Computed values

Formula; Space group; System; Theory; Remark; Unrelaxed formation energy [eV]; Change of net moment [μB]
zinc orthostannate; Cmmm; neutral V(O), 4j site at (0, 0.28, 0.5), O-rich conditions; r2SCAN meta-GGA; Another defect let the crystal relax to a form that is 15 meV per atom lower, so the crystal is unstable at 0 K, and these numbers are for the undistorted form; 4.25; 0.0
Rh4Cu3CaO12; Im-3; neutral V(Ca), Ca-rich chemical potentials; r2SCAN meta-GGA; Another defect let the crystal relax to a form that is 3 meV per atom lower, so the crystal may be unstable, though in a metal so small a gain may come from the sampling of k-points; 7.93; 2.2
platinum diselenide; R-3m; neutral V(Se), Se-rich chemical potential, lattice site 6c, frac. coords. [0, 0, 0.21]; r²SCAN+rVV10; -; 2.26; 0.0
BiAg2Ca8; C2/m; neutral V(Bi), Bi-rich chemical potentials; r2SCAN meta-GGA; Another defect let the crystal relax to a form that is 14 meV per atom lower, so the crystal is unstable at 0 K, and these numbers are for the undistorted form; 3.03; 0.0
hexagonal perovskite Nb4Ba5O15; -; neutral V(Nb), Nb-rich chemical potential, lattice site 2c, frac. coords. [0, 0, 0.32]; r2SCAN meta-GGA; -; 18.36; 1
Rh2LaSi2; I4/mmm; neutral V(Si), Si-rich chemical potentials; r2SCAN meta-GGA; -; 3.20; 0.0
HfSnO4; Cmmm; neutral O vacancy, site 4i at 0 0.31 0, O-rich; r2SCAN meta-GGA; -; 5.33; 0.0
V4Ag2SrO12; P4/nbm; neutral Vac(O), oxygen-rich environment, lattice site 16n at (x, y, z) = (0.05, 0.18, 0.27); r2SCAN meta-GGA; -; 5.00; 0.0
Al2Cu2Te3Se; C2; neutral V(Se), Se-rich chemical potentials; r²SCAN+rVV10; -; 4.55; 0.0
Rh2CuO4; I41/amd; neutral V(Rh), Rh-rich chemical potentials; r2SCAN meta-GGA; -; 3.33; -0.4
dibarium trisilicate; P21/c; neutral V(O), lattice site 4e, (x, y, z) = (0.5, 0.65, 0.71), at the O-rich chemical potential; r2SCAN meta-GGA; -; 6.64; 0.0
CaHfS3; Pnma; neutral S vacancy, site 8d at 0.19 0.56 0.68, S-rich; r2SCAN meta-GGA; -; 4.86; 0.0